| compound | space group | measured | method | calculated electronic band gap [eV] |
|---|---|---|---|---|
| ordered Sn0.375Si0.5Ge0.125 | R3, No. 146 | - | DFT-r2SCAN | 0.00 |
| STO | R3m, No. 160 | SrTiO3 (Pm-3m): band gap 3.2 eV (298 K) | DFT (LDA) | 2.04 |